Q: What does hybrid DFT (HSE06) give for neutral interstitial carbon (C_i) in K2FeC4O4 (space group Fddd, orthorhombic) (44-atom supercell, elemental reference states) (remark: doubtful: it includes the strain energy of another functional's geometry)?
A: The formation energy is 2.6 eV.

Q: What does hybrid DFT (HSE06) give for a neutral lanthanum monovacancy (V_La) (site 1 of 4) in La4Y2O9 (space group Cm, monoclinic) (periodic cell with 30 atoms)?
A: The mean outward shift of the defect site's first shell of neighbours is 0.244 Å and the largest shift of a host atom is 0.785 Å.